Calculated properties

an N vacancy close to the interface between SiO2 and the underlying Si3N4 (6.2 Å from interface 2 in a-Si3N4, coordinated by 3 Si) was studied in r²SCAN (remark: one site in one model; one charge is only metastable; the glass itself may hold the carrier; a nearby site is lower; a lower state of another sort isn't counted; the same calculation in HSE06 missed its lab check), where its transition level above valence band of amorphous Si3N4 (+2/+1) equals -0.21 eV.
Within HSE06 (partly with r2SCAN force constants) + T-matrix and Boltzmann transport, Ni_Al in α-Al2O3 (1 × 10^20 defects per cm^3, each with charge -1 and 2 unpaired electrons, no scattering by free carriers, mean over crystal directions) (remark: the same calculation in r2SCAN missed its lab check on dopants that give free carriers; leaves out scattering by the defect's spin or reorientation) is found to have a lattice thermal conductivity at 300 K (with only the defect's mass change) of 34.2 W/(m K).
the reaction RuH3(g) + e⁻ → RuH2(g) + H⁻(g) was studied in PBE0-D3(BJ)//ωB97X-D3(BJ) (remark: not checked against measurements), where its thermochemical threshold energy at 0 K equals 1.84 eV.
Within r2SCAN+rVV10, t-phase Hf0.5Zr0.5O2 (space group P42/nmc) with 6.25 cation% Ce (-2% biaxial strain relative to the polar phase's (001) plane, lowest-energy orientation for this phase, one Hf15Zr15Ce2O64 SQS cell) (remark: not checked against measurements) is found to have a calculated band gap (counting any defect levels) of 2.82 eV.